Computed values

Within LAK on r2SCAN geometries, an O atom (bonded to 2 In and 2 Ga; 3.28 Å from the defect) at an O vacancy (charge 0; the missing O was bonded to 1 In, 1 Ga and 1 Zn; nearest metals Ga at 1.5 Å, Zn at 1.8 Å, In at 1.8 Å, In at 3.4 Å and Zn at 3.4 Å) in a-InGaZnO4 (cooling rate 3 K/ps) (remark: such values missed their lab check; a learned potential made the glass; the sign means little, as η is near 1) is found to have a quadrupole coupling C_Q of ¹⁷O of -3.69 MHz.